First-principles data

Task: estimate the r2SCAN with HSE06 band edges result for Cr at an interstitial site in zinc-blende boron monoarsenide (at the chemical-potential limit giving the lowest formation energy, Δμ(Cr) = -0.83 eV (elemental reference)) (remark: a lower state may be missing; the defect may not keep this charge in a larger cell; an unsure finite-size correction; not checked against measurements).
Answer: formation energy with Fermi level at valence band top (charge +3) 4.83 eV

Q: What does r2SCAN with HSE06 band edges give for As on Si's site in Si2ON2 in Cmc21 (in the growth that favours it most, with chemical potentials relative to the elements of 0 eV for As and -1.69 eV for Si) (remark: an unsure finite-size correction; not checked against measurements)?
A: The formation energy with Fermi level at valence band top (charge -3) is 19.59 eV and the formation energy with Fermi level at valence band top (charge -4) is 26.10 eV.

Q: What does r2SCAN with HSE06 band edges give for La on Si's site in HfSiO4 in I41/amd (in the growth that favours it most, with chemical potentials relative to the elements of -8.22 eV for La and -7.1 eV for Si) (remark: not converged with the cell's size; an unsure finite-size correction; not checked against measurements)?
A: The formation energy with Fermi level at valence band top (charge +3) is 3.70 eV.

Task: estimate the r2SCAN with HSE06 band edges result for a Cl dopant on an O site in tetragonal perovskite barium metatitanate (Wyckoff 1b site with 2 Ti neighbours, mean distance 2.05 Å, under the most favourable growth conditions, Δμ_Cl = -3.58 eV and Δμ_O = -4.87 eV relative to the elemental phases) (remark: the perfect host is probably unstable at 0 K; not checked against measurements).
Answer: formation energy with Fermi level at valence band top (charge +1) -1.02 eV and formation energy with Fermi level in mid gap 0.63 eV

Task: estimate the r2SCAN with HSE06 band edges result for Cr on Mg's site in MgAl2O4 spinel in Fd-3m (in the growth that favours it most, with chemical potentials relative to the elements of 0 eV for Cr and -2.14 eV for Mg) (remark: an unsure finite-size correction; not checked against measurements).
Answer: formation energy with Fermi level at valence band top (charge +4) -6.08 eV and formation energy with Fermi level at valence band top (charge +3) -5.86 eV

Q: What does r2SCAN+rVV10 with HSE06 band edges give for N at an interstitial site in 2H-tungsten(IV) selenide (at the chemical-potential limit giving the lowest formation energy, Δμ(N) = -1.03 eV (elemental reference)) (remark: not converged with the cell's size; a lower state may be missing; not checked against measurements)?
A: The formation energy with Fermi level at valence band top (charge +1) is 3.32 eV.

Task: estimate the r2SCAN with HSE06 band edges result for an As dopant on a Ta site in anosovite-type tritantalum pentanitride (site 8f (6 N, ⟨d⟩ = 2.09 Å), Δμ(As) = 0 eV, Δμ(Ta) = -1.68 eV) (remark: not checked against measurements).
Answer: formation energy with Fermi level at valence band top (charge +3) 2.30 eV, formation energy with Fermi level at valence band top (charge +2) 3.69 eV and formation energy with Fermi level at valence band top (charge -1) 6.18 eV

Q: What does r2SCAN with HSE06 band edges give for a Ga dopant on a B site in Al7BN8 in Cm (ordered alloy, at the chemical-potential limit that minimizes the defect formation energy, μ_Ga = 0 eV and μ_B = -1.45 eV referenced to the elements) (remark: the host itself is unstable; the chemical potentials are unsure; not converged with the cell's size; not checked against measurements)?
A: The formation energy with Fermi level at valence band top (charge 0) is -2.36 eV and the formation energy with Fermi level in mid gap is -2.36 eV.

Task: estimate the hybrid DFT (HSE06) result for interstitial N in cubic Y2O3 in Ia-3 (with the pure elements as reservoirs) (remark: a lower state may be missing; the guest may have taken a host atom's site; not checked against measurements).
Answer: formation energy with Fermi level at valence band top (charge -3) 14.00 eV

Q: What does r2SCAN+rVV10 with HSE06 band edges give for a Zn dopant on a Sn site in α-tin(II) oxide in P4/nmm (under the most favourable growth conditions for the dopant, Δμ_Zn = -0.41 eV and Δμ_Sn = 0 eV relative to the elemental phases) (remark: an unsure finite-size correction; not checked against measurements)?
A: The formation energy with Fermi level at valence band top (charge 0) is 0.82 eV, the formation energy with Fermi level at valence band top (charge -1) is 1.58 eV and the formation energy with Fermi level in mid gap is 0.82 eV.

Task: estimate the r2SCAN with HSE06 band edges + a hydrogenic model with r2SCAN's band mass result for Al at an interstitial site in gallium monoarsenide (at the chemical-potential limit giving the lowest formation energy, Δμ(Al) = -0.34 eV (elemental reference)) (remark: a lower state may be missing; not checked against measurements).
Answer: formation energy with Fermi level at valence band top (charge 0) 3.30 eV

Q: What does hybrid DFT (HSE06) give for Br at a substitutional site in cubic diamond (carbon) (each chemical potential set to the energy per atom of the pure element) (remark: not checked against measurements)?
A: The formation energy with Fermi level at valence band top (charge -1) is 22.87 eV.

Q: What does r2SCAN with HSE06 band edges give for a Cu dopant on a C site in beta-carborundum (under the most favourable growth conditions for the dopant, Δμ_Cu = -0.1 eV and Δμ_C = -0.59 eV relative to the elemental phases) (remark: an unsure finite-size correction; not checked against measurements)?
A: The formation energy with Fermi level at valence band top (charge +3) is 1.76 eV.

Task: estimate the r2SCAN with HSE06 band edges result for a Na dopant on a Si site in alpha-quartz silicon(IV) oxide (under the most favourable growth conditions for the dopant, Δμ_Na = -2.66 eV and Δμ_Si = -6.86 eV relative to the elemental phases) (remark: not converged with the cell's size; an unsure finite-size correction; not checked against measurements).
Answer: formation energy with Fermi level at valence band top (charge +3) 2.65 eV and formation energy with Fermi level at valence band top (charge -3) 19.34 eV

Q: What does r2SCAN+rVV10 with HSE06 band edges give for a P dopant on an In site in indium monoarsenide (under the most favourable growth conditions for the dopant, Δμ_P = 0 eV and Δμ_In = -0.72 eV relative to the elemental phases) (remark: not checked against measurements)?
A: The formation energy with Fermi level at valence band top (charge +2) is 0.79 eV and the formation energy with Fermi level in mid gap is 1.21 eV.

Task: estimate the r2SCAN with HSE06 band edges result for Ru on Al's site in YAG (Y3Al5O12) in Ia-3d (on the 16a site with 6 O neighbours at a mean 1.92 Å, in the growth that favours it most, with chemical potentials relative to the elements of 0 eV for Ru and -5.65 eV for Al) (remark: the defect may not keep this charge in a larger cell; an unsure finite-size correction; not checked against measurements).
Answer: formation energy with Fermi level at valence band top (charge +3) -3.38 eV